BaSiSr (#131) | vdW-DF3-opt1 | cell volume per atom: 38.1 Å3/atom